Calculations on Ba2Ca2P2O in I4/mmm with PBEsol yield a m_e* of 0.16 m0.
With r2SCAN, we obtain for KAuH3 in I4/mmm (remark: doubtful) a m_e* of 0.26 m0.
Calculations on AuSiAs in R3m with r2SCAN yield a m_e* of 0.18 m0.
Calculations on Ag2CdGeS2Te2 in C2 with r2SCAN yield a m_e* of 0.10 m0.
With LDA+U, we obtain for SrAg2O2 in I4_1/amd a m_e* of 1.05 m0.
Calculations on ordered Cd0.8Zn0.2Se in I-4m2 with AM05 yield a m_e* of 0.07 m0.
With HSE06, we obtain for Ga2AlSb2As in Imm2 (remark: doubtful) a m_e* of 0.07 m0.
Calculations on Ca2Sc2O5 in P4/mmm with r2SCAN yield a m_e* of 0.78 m0.
With rev-vdW-DF2, we obtain for KHSe in I4mm a m_e* of 0.38 m0.
Calculations on NaK3TiS4 in P-43m with LAK yield a m_e* of 1.32 m0.
With optB88-vdW, we obtain for Al2GaAs3 in R3 a m_e* of 0.08 m0.
With r²SCAN+D3(BJ)-ATM, we obtain for Zn6GeO8 in Fm-3m a m_e* of 0.25 m0.